First-principles data

Calculations on Tl₂PdClBr₃ (Amm2, #38) with mBEEF yield a mean electron mass of 0.78 electron masses.
With r2SCAN+SOC, we obtain for the (111) surface of Zr2Ir6B (Fm-3m) (13.9 Å film) a density of states within about 0.2 eV of the Fermi level of 0.437 states/eV per atom.
Calculations on Li substituting for Ni in PtNi3 (P63/mmc) (1 in 18) with r2SCAN yield a substitution energy of -0.54 eV.
With HISS+SOC, we obtain for a (001)-oriented slab of RhPt₃In (film thickness ca. 8 Å, Miller indices {110} in the underlying tetragonal lattice, Al substitution at the outermost In positions) a work function of 5.20 eV.